Computed values

- VP$_{2}$ (C2/m), +1.6% uniaxial strain along [001]: PET-MAD-S 1.6 (machine-learned potential) (remark: without LO-TO splitting) highest zone-center phonon frequency 417 cm⁻¹